First-principles data

GeBrF (Pnma) | r²SCAN+rVV10 | bulk modulus K 16 GPa
NaGaTe2 (I4/mcm) | HSE06 | calculated energy gap 0.9 eV